Calculated properties

Ag2CdSnSe2S2 (Pm, No. 6) by r2SCAN => mass density 5.262 g/cm^3, average nearest-neighbor distance ⟨dNN⟩ 2.497 angstrom, a-axis length 6.988 angstrom, lattice constant b 4.077 angstrom, unit cell dimension c 7.409 angstrom, lattice parameter β (conventional cell) 90.53 deg
CaZnSn (C2/m) by r2SCAN => mass density 5.180 g/cm^3, average nearest-neighbor distance ⟨dNN⟩ 2.826 angstrom, a-axis length 10.96 angstrom, lattice constant b 4.615 angstrom, unit cell dimension c 7.541 angstrom, lattice parameter β (conventional cell) 131.1 deg
Ta3MoW2B6 (C2, No. 5) by r2SCAN => mass density 13.78 g/cm^3, average nearest-neighbor distance ⟨dNN⟩ 2.112 angstrom, a-axis length 7.025 angstrom, lattice constant b 8.547 angstrom, unit cell dimension c 4.488 angstrom, lattice parameter β (conventional cell) 106.7 deg
PtPd2Al (P4/mmm, No. 123) by r2SCAN => mass density 12.39 g/cm^3, average nearest-neighbor distance ⟨dNN⟩ 2.729 angstrom, a-axis length 3.859 angstrom, unit cell dimension c 3.913 angstrom, average of the 12 shortest interatomic distances from the Al site 2.742 angstrom
LaYNi8Ge2 (Immm, No. 71) by r2SCAN => mass density 8.259 g/cm^3, average nearest-neighbor distance ⟨dNN⟩ 2.490 angstrom, a-axis length 5.079 angstrom, lattice constant b 7.987 angstrom, unit cell dimension c 8.352 angstrom, mean bond length at the La site for 18-fold coordination 3.080 angstrom
SnPb3Se3Te (R3m, No. 160) by HSE06 => mass density 6.810 g/cm^3, average nearest-neighbor distance ⟨dNN⟩ 2.843 angstrom, a-axis length 10.49 angstrom, unit cell dimension c 8.486 angstrom, average of the 3 shortest interatomic distances from the Sn site 2.902 angstrom
SrCa2NP (P4/mmm, No. 123) by HSE06 => mass density 3.134 g/cm^3, average nearest-neighbor distance ⟨dNN⟩ 2.592 angstrom, a-axis length 4.732 angstrom, unit cell dimension c 5.034 angstrom, average of the 12 shortest interatomic distances from the P site 3.418 angstrom
Li2SiTe3 (Cc, No. 9) by r2SCAN => mass density 3.943 g/cm^3, average nearest-neighbor distance ⟨dNN⟩ 2.574 angstrom, a-axis length 7.444 angstrom, lattice constant b 13.63 angstrom, unit cell dimension c 7.248 angstrom, lattice parameter β (conventional cell) 103.4 deg
Ca2CoO3 (P-3m1, No. 164) by r2SCAN => mass density 4.306 g/cm^3, average nearest-neighbor distance ⟨dNN⟩ 2.266 angstrom, a-axis length 3.268 angstrom, unit cell dimension c 7.799 angstrom, average of the 6 shortest interatomic distances from the Co site 2.190 angstrom
MgHgZn3Te5 (R3m) by r2SCAN => mass density 5.688 g/cm^3, average nearest-neighbor distance ⟨dNN⟩ 2.682 angstrom, a-axis length 4.429 angstrom, unit cell dimension c 54.60 angstrom, average of the 4 shortest interatomic distances from the Te site 2.720 angstrom
FrCsAgAlCl6 (F-43m, No. 216) by r2SCAN => mass density 4.308 g/cm^3, average nearest-neighbor distance ⟨dNN⟩ 2.655 angstrom, a-axis length 10.28 angstrom, average of the 6 shortest interatomic distances from the Al site 2.356 angstrom
KMg2Cd2P3 (R-3m, No. 166) by r2SCAN => mass density 3.538 g/cm^3, average nearest-neighbor distance ⟨dNN⟩ 2.654 angstrom, a-axis length 4.319 angstrom, unit cell dimension c 35.34 angstrom, mean distance between the P site and its first-shell neighbors 2.681 angstrom
Zn8SnGe3O16 (Cm, No. 8) by HSE06 => mass density 6.086 g/cm^3, average nearest-neighbor distance ⟨dNN⟩ 1.894 angstrom, a-axis length 14.71 angstrom, lattice constant b 5.920 angstrom, unit cell dimension c 8.570 angstrom, lattice parameter β (conventional cell) 125.3 deg
LiS8 (P-1, No. 2) by rVV10 => mass density 2.258 g/cm^3, average nearest-neighbor distance ⟨dNN⟩ 1.995 angstrom, a-axis length 5.194 angstrom, lattice constant b 6.439 angstrom, unit cell dimension c 6.546 angstrom, mean distance between the S site and its first-shell neighbors 1.928 angstrom
BNbO4 (F-43m), +2% biaxial strain in the (001) plane by r2SCAN => mass density 2.514 g/cm^3, average nearest-neighbor distance ⟨dNN⟩ 1.528 angstrom, shortest center-to-vertex distance in the O coordination polyhedron 1.466 angstrom, maximum first-shell O–neighbour separation r_max 1.466 angstrom, (001) out-of-plane strain -2.861 % [lab value: unstrained BNbO4 (zircon type, I41/amd): density = 5.27 g/cm³ (X-ray density)]
In2Ga2AsBi3 (Pmm2, No. 25) by r2SCAN => mass density 6.814 g/cm^3, average nearest-neighbor distance ⟨dNN⟩ 2.717 angstrom, a-axis length 4.493 angstrom, lattice constant b 4.515 angstrom, unit cell dimension c 12.86 angstrom, average of the 4 shortest interatomic distances from the Bi site 2.814 angstrom